We ran PET-OMAD-S (machine-learned potential) on SnHfSi2O8 (Cmmm) and found that its bulk modulus is 244 GPa.